First-principles data

CoTeI [Pmmn], +2.4% [100] uniaxial strain | SCAN | D(E) averaged from about 0.2 eV below to about 0.2 eV above E$_{F}$ 0.307 states/eV per atom